Simulation summary

CdF2(110) in P4_2/mnm, no. 136, 7.2 Å slab; WC; EA 5.52 eV; vs experiment: CdF2 (fluorite, Fm-3m): electron affinity 4 eV (single crystal, photoemission yield)
Fe2Co3Pt4 in C2/m, no. 12; DFT-LDA; density of states within about 0.2 eV of the Fermi energy 0.993 states/eV per atom; spin polarisation near the Fermi level -46.35 %; highest spin moment of any atom 2.798 Bohr magnetons
La4HfZrO10 in Amm2, neutral O vacancy (next to 1 Hf), 48-atom cell, from the pure elements; r2SCAN meta-GGA; E_f 6.77 eV
PtNi2Ge4(10-11) in R-3m, no. 166, 9.8 Å slab; DFT-LDA; density of states within about 0.2 eV of the Fermi energy 0.442 states/eV per atom